DD-RSH-CAM predicts that a Ru interstitial defect (Ru_i) in Al7ScN8 in Cm (an ordered alloy) has a nearest-neighbor Ru-N distance (charge state -2) of 2.06 Å.